Pd2PtAgO6 (Cmmm, no. 65) / r²SCAN / mean interatomic distance between palladium and its 4 nearest neighbouring atoms 2.020 Å
ordered Zr2CTe0.5Se0.5 (P-6m2, no. 187) / MACE-MPA-0 (machine-learned potential) / elastic stiffness constant C44 96.70 GPa / Poisson's ratio (Voigt–Reuss–Hill average) 0.258 / speed of sound (longitudinal, polycrystalline) 6.112 km s⁻¹ / transverse wave speed c_T in a polycrystalline solid 3.489 km s⁻¹ / Debye characteristic temperature from elastic data 445.8 K
MgCoO3 (R-3, no. 148) / r²SCAN+rVV10 (remark: doubtful: it includes the strain energy of another functional's geometry) / formation energy from the elements -1.89 eV atom⁻¹
(001) ordered Zr0.5Ti0.5N surface (I41/amd, no. 141), 10.9 Å film / SCAN+rVV10 (remark: doubtful: it includes the strain energy of another functional's geometry) / surface formation energy 1.73 J/m^2
LaFeIn5 (P4/mmm, no. 123), neutral H_i, 28-atom cell / HSE (remark: not the ground state) / electronic DOS in a window of about ±0.4 eV centered on the Fermi energy 0.374 states/eV per atom / spin polarization near the Fermi level -4.16 % / M_tot per cell 9.256 Bohr magnetons / largest local magnetic moment (spin contribution) 2.884 Bohr magnetons
HfMnAu4 (P4/mmm), Sc substituting for Hf, 1 in 4 / BEEF-vdW (remark: doubtful: it includes the strain energy of another functional's geometry) / substitution energy -0.86 eV
Ga7P4As3 (Cm, no. 8), neutral Va_Ga (site 6 of 7), 42-atom cell, from the pure elements / MACE-MPA-0+D3(BJ) (machine-learned potential) / defect formation enthalpy ΔH_f 3.05 eV
TiSiSb, slab model of the (100) surface, about 9 Å thick (on the ordered crystal's own axes), with V for the outermost Ti / GGA-PBEsol / magnetization M 0.15 μ_B/atom